Computed values

rev-vdW-DF2 gives solid W(C5H15N2Si)(NtBu)2Br (C5H15N2Si has SMILES CN(C)[N-][Si](C)(C)C) (molecular crystal, space group P21/c, 4 formula units per primitive cell, an ordered model of a disordered crystal) an average tungsten–bromine bond length of 2.519 angstrom, an average tungsten–nitrogen bond length of 1.947 angstrom, a shortest intermolecular C···H distance of 2.79 angstrom, a minimum intermolecular H–H distance of 2.25 angstrom and a shortest intermolecular Br···H distance of 2.94 angstrom.